Formula & Case & Functional & Remark & Result \\
\hline
Zr-O bond breaking by H$_2$SO$_4$(aq) in ZrO$_2$ modeled as a Zr(OH)$_3$-OZr(OH)$_3$ cluster & reactants plus 3 explicit H2O, preformed etchant complex conc. 1 M, incoming group attaches to the metal first & r2SCAN-D4/SMD//B3LYP-D4 & this method missed its lab check; in ωB97M-V/SMD it lies below a neighboring minimum, so is no barrier from that side; includes the metal's uptake of water; the metal may hold too few waters; forms with a further bridge, which can be much lower, were left out & Gibbs energy of the second transition state relative to the separated reactants (H transfer, 25 °C) -120.8 kJ/mol \\
the aqueous oxidation of the Si-H bond of Si(GeH3)F2-H (a cluster model of SiGe) by H2O2 & 3 further explicit waters, etchant at 1 mol/L, multistep oxidation & ωB97M-V/C-PCM//B3LYP-D4 & this method missed its lab check; probably too high, as this functional overestimates saddles with a long O-O bond & Gibbs energy of the second transition state relative to the separated reactants (H-O forms, Si-H breaks, O-O breaks and H transfer, 25 °C) 102.9 kJ/mol \\
aqueous-phase scission of the germanium–silicon bond in Ge(GeH$_3$)(SiH$_3$)(OH)-SiH$_3$ (a molecular model for SiGe) by the OH⁻ ion & 3 extra explicit H2O, [etchant] = 1 M, associative pathway & ωB97M-V/C-PCM//B3LYP-D4 & this method missed its lab check; no saddle was found, so a constrained structure stands in for it & Gibbs energy of the second transition state relative to the separated reactants (Ge-Si breaks, 25 °C) 73.7 kJ/mol \\
aqueous-phase scission of the silicon–germanium bond in SiH(GeH$_3$)$_2$-GeH$_3$ (a molecular model for SiGe) by the HF$_2$⁻ ion & 3 extra explicit H2O, [etchant] = 1 M, associative pathway & LC-ωPBE-D3(BJ)/SMD//B3LYP-D4 & this method missed its lab check; no saddle was found, so a constrained structure stands in for it & Gibbs energy of the second transition state relative to the separated reactants (Si-Ge breaks, 25 °C) 114.8 kJ/mol \\
NH$_3$-facilitated splitting of the Si–N linkage of Si(OH)$_3$-NHSiH$_3$ (a molecular model of silicon nitride) by water in aqueous media & 3 extra explicit H2O, [etchant] = 1 M, associative pathway & r2SCAN-D4/SMD//B3LYP-D4 & this method missed its lab check; in ωB97M-V/SMD it lies below a neighboring minimum, so is no barrier from that side & Gibbs energy of the second transition state relative to the separated reactants (H transfer, 25 °C) 40.9 kJ/mol; Gibbs energy of the fourth transition state relative to the separated reactants (Si-N breaks, 25 °C) 25.3 kJ/mol \\
silicon nitride wet-etch step in which aqueous HF with H$_3$PO$_4$ breaks the Si-N bond of the model cluster Si(NH$_2$)$_3$-N(SiH$_3$)$_2$ & 3 more waters included explicitly, 1 mol dm⁻³ etchant with its components already associated, proceeds associatively & r2SCAN-D4/SMD//B3LYP-D4 & this method missed its lab check; in ωB97M-V/SMD it lies below a neighboring minimum, so is no barrier from that side & Gibbs energy of the second transition state relative to the separated reactants (H transfer, 25 °C) -65.6 kJ/mol \\
aqueous cleavage of the Si-Si bond of SiH-Si across the dimer of a nine-atom cage cut from Si(100) and capped with H (a cluster model of silicon) by F⁻ & 3 extra explicit H2O, [etchant] = 1 M, associative pathway & ωB97M-V/SMD//B3LYP-D4 & this method missed its lab check; no saddle was found, so a constrained structure stands in for it & Gibbs energy of the second transition state relative to the separated reactants (Si-Si breaks, 25 °C) 61.0 kJ/mol; Gibbs energy of the third transition state relative to the separated reactants (Si-O forms, 25 °C) 70.9 kJ/mol \\
Si–O bond cleavage in SiH(OSiH$_3$)$_2$–OSiH$_3$ (HSQ cluster model) by H2O in aqueous solution & associative mechanism, in pure water, 3 extra water molecules treated explicitly & LC-ωPBE-D3(BJ)/SMD//B3LYP-D4 & this method missed its lab check; in ωB97M-V/SMD it lies below a neighboring minimum, so is no barrier from that side & Gibbs energy of the second transition state relative to the separated reactants (H transfer, 25 °C) 75.8 kJ/mol; Gibbs energy of the third transition state relative to the separated reactants (Si-O breaks and H transfer, 25 °C) 79.4 kJ/mol \\
the aqueous cleavage of the Si-O bond of SiH-O at a corner of the cage Si4O6, whose other corners bear H (a cluster model of hydrogen silsesquioxane) by HF & 3 further explicit waters, etchant at 1 mol/L, associative path & PBE0-D3(BJ)/SMD//B3LYP-D4 & this method missed its lab check; in ωB97M-V/SMD it lies below a neighboring minimum, so is no barrier from that side & Gibbs energy of the second transition state relative to the separated reactants (Si-O breaks and 2 H transfers, 25 °C) 14.0 kJ/mol \\
reaction of HF(aq) with the low-k SiOCH model cluster Si(OSiH$_3$)$_2$(CH$_3$)-OSiH$_3$ that cleaves the Si–O bond & 3 extra explicit H2O, [etchant] = 1 M, associative pathway & r2SCAN-D4/SMD//B3LYP-D4 & this method missed its lab check; in ωB97M-V/SMD it lies below a neighboring minimum, so is no barrier from that side & Gibbs energy of the second transition state relative to the separated reactants (Si-O breaks and H transfer, 25 °C) 56.4 kJ/mol \\
aqueous Si-N acid hydrolysis of Si(OH)$_3$-NH$_2$ (SiN cluster model) with H$_3$O⁺ & 6 extra explicit H2O, [etchant] = 1 M, associative pathway & LC-ωPBE-D3(BJ)/SMD//B3LYP-D4 & this method missed its lab check; in ωB97M-V/SMD it lies below a neighboring minimum, so is no barrier from that side & Gibbs energy of the second transition state relative to the separated reactants (H transfer, 25 °C) -13.9 kJ/mol \\
the aqueous cleavage of the Ga-P bond of Ga(OH)2(H2O)-PH2 (a cluster model of GaP) by water & no further explicit waters, etchant at 1 mol/L, hydrolysis & ωB97M-V/SMD//B3LYP-D4 & this method missed its lab check; in ωB97M-V/SMD it lies below a neighboring minimum, so is no barrier from that side; includes the metal's uptake of water; the metal may hold too few waters & Gibbs energy of the second transition state relative to the separated reactants (Ga-P breaks, 25 °C) 12.2 kJ/mol \\
the aqueous cleavage of the Ge-Si bond of GeH(SiH3)F-SiH3 (a cluster model of SiGe) by F⁻ & 3 further explicit waters, etchant at 1 mol/L, associative path & r2SCAN-D4/SMD//B3LYP-D4 & this method missed its lab check; no saddle was found, so a constrained structure stands in for it & Gibbs energy of the second transition state relative to the separated reactants (Ge-O forms and Ge-Si breaks, 25 °C) 141.9 kJ/mol \\
the aqueous cleavage of the In-O bond of In(OH)2(H2O)-OZn(OH)(H2O)2 (a cluster model of an oxide of In, Ga, Zn or Sn, such as IGZO or ITO) by H3PO4 & 3 further explicit waters, etchant at 1 mol/L, a path on which the metal first binds the new group & ωB97M-V/SMD//B3LYP-D4 & this method missed its lab check; in ωB97M-V/SMD it lies below a neighboring minimum, so is no barrier from that side; includes the metal's uptake of water; the metal may hold too few waters; forms with a further bridge, which can be much lower, were left out & Gibbs energy of the second transition state relative to the separated reactants (H transfer, 25 °C) -59.3 kJ/mol \\
Ge(GeH$_3$)(OH)$_2$-GeH$_3$ + HCl reaction in water (Ge-Ge cleavage, Ge cluster model) & with 3 extra waters treated explicitly, 1 mol L⁻¹ preassembled etchant, direct pathway involving no adduct & PBE0-D3(BJ)/SMD//B3LYP-D4 & this method missed its lab check; in ωB97M-V/SMD it lies below a neighboring minimum, so is no barrier from that side & Gibbs energy of the second transition state relative to the separated reactants (2 H transfers, 25 °C) 112.6 kJ/mol \\
aqueous cleavage of the Si-O bond of Si(OSiH3)2(CH3)-OSiH3 (a cluster model of a low-k organosilicate) by water (helped by NH4⁺) & 3 extra explicit H2O, [etchant] = 1 M, associative pathway & r2SCAN-D4/SMD//B3LYP-D4 & this method missed its lab check; in ωB97M-V/SMD it lies below a neighboring minimum, so is no barrier from that side & Gibbs energy of the second transition state relative to the separated reactants (Si-O breaks and H transfer, 25 °C) 93.3 kJ/mol \\
reaction in which aqueous H$_2$O$_2$ retains its O–O bond while splitting the Hf–N bond of a Hf(OH)$_3$-NHHf(OH)$_3$ cluster mimicking an oxidized hafnium nitride surface & microsolvated by 3 extra waters, 1 mol/L etchant, metal binds the entering ligand first & r2SCAN-D4/SMD//B3LYP-D4 & this method missed its lab check; in ωB97M-V/SMD it lies below a neighboring minimum, so is no barrier from that side; includes the metal's uptake of water; the metal may hold too few waters; forms with a further bridge, which can be much lower, were left out & Gibbs energy of the second transition state relative to the separated reactants (Hf-O forms and H transfer, 25 °C) -181.7 kJ/mol \\
aqueous cleavage of the Ge-F bond of Ge(OH)3-F by H2O2 (keeping its O-O bond) & 3 extra explicit H2O, [etchant] = 1 M, associative pathway & ωB97M-V/SMD//B3LYP-D4 & this method missed its lab check; in ωB97M-V/SMD it lies below a neighboring minimum, so is no barrier from that side & Gibbs energy of the second transition state relative to the separated reactants (H transfer, 25 °C) 26.3 kJ/mol \\
aqueous cleavage of the Si-C bond of Si(CH2SiH3)(OH)2-CH2SiH3 (a cluster model of SiC or SiCO) by water (helped by H2PO4⁻) & 3 more waters included explicitly, 1 mol dm⁻³ etchant, proceeds dissociatively & PBE0-D3(BJ)/SMD//B3LYP-D4 & this method missed its lab check; no saddle was found, so a constrained structure stands in for it & Gibbs energy of the second transition state relative to the separated reactants (Si-O forms and 3 H transfers, 25 °C) 111.0 kJ/mol \\
oxidation of the Ge–Si bond in the SiGe cluster model Ge(GeH$_3$)(SiH$_3$)(OH)-SiH$_3$ by H$_2$O$_2$ in aqueous solution & stepwise oxidation mechanism, 3 additional explicit waters, etchant concentration 1 mol/L & r2SCAN-D4/SMD//B3LYP-D4 & this method missed its lab check; no saddle was found, so a constrained structure stands in for it & Gibbs energy of the second transition state relative to the separated reactants (Ge-Si breaks, 25 °C) 56.4 kJ/mol \\
the aqueous cleavage of the Si-N bond of Si(NH2)3-N(CH3)SiH3 (a cluster model of SiCN) by HF & 3 further explicit waters, etchant at 1 mol/L, associative path & ωB97M-V/C-PCM//B3LYP-D4 & this method missed its lab check; in ωB97M-V/SMD it lies below a neighboring minimum, so is no barrier from that side & Gibbs energy of the second transition state relative to the separated reactants (H transfer, 25 °C) 10.5 kJ/mol \\
the aqueous cleavage of the Si-N bond of Si(NH2)2F-NHSiH3 (a cluster model of silicon nitride) by H2O2 (keeping its O-O bond) & 3 further explicit waters, etchant at 1 mol/L, associative path & ωB97M-V/SMD//B3LYP-D4 & this method missed its lab check; in ωB97M-V/SMD it lies below a neighboring minimum, so is no barrier from that side; a structure keeps a stray imaginary mode & Gibbs energy of the second transition state relative to the separated reactants (H transfer, 25 °C) 49.1 kJ/mol \\
the aqueous cleavage of the Si-H bond of Si(GeH3)2(OH)-H (a cluster model of SiGe) by F⁻ & 3 further explicit waters, etchant at 1 mol/L, associative path & LC-ωPBE-D3(BJ)/SMD//B3LYP-D4 & this method missed its lab check; no saddle was found, so a constrained structure stands in for it & Gibbs energy of the second transition state relative to the separated reactants (Si-H breaks, 25 °C) 99.2 kJ/mol \\
aqueous-phase scission of the silicon–germanium bond in SiH$_3$-GeH$_3$ (a molecular model for SiGe) by the OH⁻ ion & 3 extra explicit H2O, [etchant] = 1 M, associative pathway & PBE0-D3(BJ)/SMD//B3LYP-D4 & this method missed its lab check; no saddle was found, so a constrained structure stands in for it; in ωB97M-V/SMD it lies below a neighboring minimum, so is no barrier from that side & Gibbs energy of the second transition state relative to the separated reactants (Si-Ge breaks, 25 °C) 34.5 kJ/mol \\